First-principles data

Within hybrid DFT (HSE06), Y2OSe2 (space group C2/m, #12) is found to have a calculated E_gap of 2.5 eV. Within DFT (r2SCAN), orthorhombic perovskite CsCaI3 is found to have a calculated E_gap of 4.0 eV. Within DFT (r2SCAN), Sr5Mn2N6 (space group C2/c, #15) is found to have a calculated E_gap of 0.4 eV. Mn2CuB2 (space group P4/mbm, #127) was studied in DFT (r2SCAN), where its calculated E_gap equals 0.0 eV. Within G0W0 with spin-orbit coupling, defect chalcopyrite ZnGa2Se4 is found to have a calculated E_gap of 2.8 eV. Experiment gives it a band gap of 2.2 eV (defect chalcopyrite, 298 K, approximate). Within r2SCAN+U, BaGd2NiO5 (space group Immm, #71) is found to have a calculated E_gap of 2.6 eV. Nb4FeP (space group P4/mcc, #124) was studied in DFT (PBEsol), where its calculated E_gap equals 0.0 eV. Within hybrid DFT (HSE06), ScInTe3 (space group R3m) is found to have a calculated E_gap of 1.2 eV. Within hybrid DFT (HSE06), BeMoO4 (space group I-4, #82) is found to have a calculated E_gap of 5.5 eV. Within hybrid DFT (HSE06), MgAl2SiN4 (space group Pc, #7) is found to have a calculated E_gap of 5.4 eV. Mn2Sc2O7 (space group Fd-3m) was studied in r2SCAN+U, where its calculated E_gap equals 1.9 eV. Within hybrid DFT (HSE06), FeB2 (space group Pnma, #62) is found to have a calculated E_gap of 1.2 eV. Within hybrid DFT (HSE06), Rb2AlH4F (space group P4/mmm, #123) is found to have a calculated E_gap of 3.0 eV. cubic Li3Bi was studied in hybrid DFT (HSE06), where its calculated E_gap equals 0.8 eV. When it is measured, the band gap is 0.7 eV (thermal gap). Within hybrid DFT (HSE06), half-Heusler YPdSb (space group F-43m, #216) is found to have a calculated E_gap of 0.4 eV. Within LAK, Li2CaP2 (space group I4/mmm) is found to have a calculated E_gap of 0.3 eV. Within DFT (r2SCAN), GaSbO4·H2O (space group P-1, #2) is found to have a calculated E_gap of 2.3 eV. anti-Ruddlesden-Popper Sr4P2O (space group I4/mmm) was studied in DFT (r2SCAN), where its calculated E_gap equals 1.6 eV. β-YF3 was studied in DFT (r2SCAN), where its calculated E_gap equals 8.7 eV. (HPOI3)(AsF6) (space group Pnma, #62) was studied in hybrid DFT (HSE06), where its calculated E_gap equals 3.3 eV. ScAuPb (space group F-43m, #216) was studied in hybrid DFT (HSE06), where its calculated E_gap equals 0.2 eV. Within hybrid DFT (HSE06), CuSi2P3 (space group Cc) is found to have a calculated E_gap of 1.0 eV. Within DFT (r2SCAN), NbCrGe (space group P-62m, #189) (without spin polarization) is found to have a calculated E_gap of 0.0 eV. Bi2TiO5 (space group Cmc21) was studied in G0W0 with spin-orbit coupling, where its calculated E_gap equals 3.9 eV.